First-principles data

At the DFT (r2SCAN) level, LaFe6Pt2TlSb24 (space group No. 148) shows an ε∞ (r2SCAN) of 29.35. According to DFT (r2SCAN), TiV2CN2 (space group No. 194) has a G-modulus of 222 GPa and a modulus of elasticity of 539 GPa. According to DFT (r2SCAN), Zr3CdO(131) (space group No. 63) has a specific surface energy of 1.7 J/m^2. At the HSE06, on the structure from PBE0, of the electrons alone, at long wavelengths level, LuZnF5 (space group No. 15) shows a n_HSE06 of 1.462 and a Δn (HSE06) of 0.013.